amorphous HfO2 with 6.7 OH/nm², reaction O-H* + HfI4 → O-HfI3* + HI at a full inhibitor layer of bis(dimethylamino)dimethylsilane (bound by SiMe2(NMe2)2 + H* → SiC4H12N* + C2H7N; 1.7 per nm²), less one molecule per cell,, 1.19 nm² cell
functional: r2SCAN+rVV10
remark: not checked against measurements; one patch of a glass that a learned potential made; other bonds change too
reaction energy from the separated reactants to the adsorbed products: -2.19 eV
ΔE, separated reactants → separated products: -1.63 eV

CH3 on γ-phase TiAl(110) with Al termination, 1.37 nm² cell
functional: optB88-vdW//rev-vdW-DF2
remark: not checked against measurements; the surface itself rearranges; at best metastable in rev-vdW-DF2
coverage-averaged adsorption energy at 8.8/nm², per adsorbate, negative when stable: -1.93 eV
coverage-averaged adsorption energy at 11.7/nm², per adsorbate, negative when stable: -1.80 eV
coverage-averaged adsorption energy at 14.6/nm², per adsorbate, negative when stable: -1.37 eV

gas-phase dissociative electron attachment e⁻ + Si(vinyl)Cl → SiCl⁻ + C2H3
functional: B2GP-PLYP-D3(BJ)//ωB97X-D3(BJ)
remark: not checked against measurements
0 K thermochemical limit for the reaction: 2.43 eV

Si(110) surface with all other sites capped by H, band of the Si-H stretch of SiH2 bonded to Cl and Si (2 modes per cell) at the reacting site before the step SiH2Cl* → SiH* + HCl(g) (at two bonded surface atoms (Si-SiH2Cl and Si-H)), 1.3 nm² cell
functional: r2SCAN+rVV10
mean internuclear distance r of the bonds taking part in the stretch: 1.481 Å
k∥ (Cartesian, interatomic, along the bond): 17.0 eV/Å²

gas-phase reaction Ag(hfac)(CNMe) → Ag(hfac) + CNMe, CNMe: methyl isocyanide, hfac: hexafluoroacetylacetonato
functional: ωB97M(2)//PBE0-D3(BJ)
remark: not checked against measurements
bond dissociation energy at 298 K (as an enthalpy): 147.3 kJ mol⁻¹

zinc-blende ZnTe, Ru atom occupying a Zn lattice site (Ru(Zn))
functional: HSE06
most positive stable charge: 1 e
lowest stable net charge: -1 e

*SiH2F → *SiHF + *H on TaSi2(10-12) (Si-terminated)
functional: optB88-vdW//rev-vdW-DF2
remark: not checked against measurements; the surface itself rearranges
reaction energy for separately adsorbed reactants and products: -0.28 eV

second transition state in the aqueous cleavage of the Si-O bond of Si(C2H5)(OH)2-OSiH3 (a cluster model of a low-k film or a silane's monolayer) by H3PO4, 3 further explicit waters, etchant at 1 mol/L, associative path; at this point: Si-O breaks and 3 H transfers
functional: ωB97M-V/SMD//B3LYP-D4
WBI of the Si–O bond to the leaving group: 0.38
central Si atomic charge (IAO): 1.77 e
IAO-derived partial atomic charge on the O being displaced: -0.88 e

gaseous C2F2⁺, doublet, cation of: difluoroacetylene
functional: ωB97X-D3(BJ)
C–F bond length: 1.228 Å
C-C internuclear distance: 1.228 Å

bare tungsten(110), full inhibitor layer of 1-hexyne (bound by BuCCH → C6H9* + ½ H2), 1.48 nm² cell, 5.4 molecules per nm²
functional: rev-vdW-DF2//r2SCAN+rVV10
remark: r2SCAN+rVV10 missed its lab check on layers' densities and losses; the full layer's count is a toss-up
total reaction energy of the layer divided by its number of molecules: -3.57 eV
adsorption reaction energy of the weakest-bound molecule in the layer (negative = exothermic): -2.49 eV

gas-phase ion-pair formation e⁻ + ZrCl2(OtBu) → ZrCl2⁻ + OtBu⁺ (rearranged) + e⁻
functional: ωB97M-V//ωB97X-D3(BJ)
remark: not checked against measurements
0 K thermochemical limit for the reaction: 9.67 eV

free pair of neutral potassium and silver atoms, lowest electronic state found, head-on collision, by centre-of-mass energy
functional: scalar-relativistic CCSD(T)
remark: not checked against measurements
turning-point distance for a collision energy of 1000 eV: 0.586 Å
turning-point distance for a collision energy of 3000 eV: 0.3982 Å